When FeWN2 in P-6m2 is calculated with r2SCAN meta-GGA, the formation energy is -0.43 eV per atom.